| Formula | Symmetry | System | Method | Remark | Isotropic part of the ¹⁷O hyperfine tensor [MHz] | Anisotropic part b of the ¹⁷O hyperfine interaction (A∥ = a_iso + 2b) [MHz] | Atomic spin population (Voronoi partitioning) [electrons] |
|---|---|---|---|---|---|---|---|
| monoclinic HfO2 | P21/c | Ag_{i} center, charge 0, spin 1/2, about C1 symmetry, nucleus: O with 3 Hf at 2.03 to 2.15 Å, 2.56 Å from the atom with the most spin | PBEsol on HSE06 geometries | this charge is never the stable one | -7.97 | -6.86 | 0.055 |